DFT results

Task: estimate the r2SCAN+SOC result for the (0 0 1) facet of Ta$_{4}$Nb in I4/m, tetragonal (9.8 Å thick film).
Answer: density of electronic states g(E) within roughly 0.2 eV on either side of the Fermi level 0.807 states/eV per atom

Task: estimate the DFT (r2SCAN) result for Ca2BiS in R-3m.
Answer: density of electronic states g(E) within roughly 0.2 eV on either side of the Fermi level 0.322 states/eV per atom and average Fermi velocity 6.161 10⁵ m/s

Q: What does rSCAN give for Cs$_{4}$SrCaMg$_{2}$Bi$_{4}$ in I$\bar{4}$2m, tetragonal (remark: doubtful: it includes the strain energy of another functional's geometry)?
A: The formation energy per atom is -0.73 eV atom⁻¹.

Q: What does hybrid DFT (HSE06) give for Be$_{17}$Zr$_{2}$ in R$\bar{3}$m, rhombohedral?
A: The density of electronic states g(E) within roughly 0.4 eV on either side of the Fermi level is 0.137 states/eV per atom.